{"formula": "Ag2ZrTeO6", "sg": "R-3", "xc": "diffusion Monte Carlo on cohesion (with LDA's fixed nodes)", "DMC cohesive energy [eV/atom]": 4.46}
{"formula": "Ba3MgO4", "sg": "Amm2", "xc": "diffusion Monte Carlo on cohesion (with LDA's fixed nodes)", "DMC cohesive energy [eV/atom]": 4.87}
{"formula": "SrCa2(CO3)3", "sg": "P31c", "xc": "diffusion Monte Carlo on cohesion (with LDA's fixed nodes)", "DMC cohesive energy [eV/atom]": 5.92}
{"formula": "K3Sb", "sg": "P6_3/mmc", "xc": "diffusion Monte Carlo on cohesion (with LDA's fixed nodes)", "DMC cohesive energy [eV/atom]": 1.84}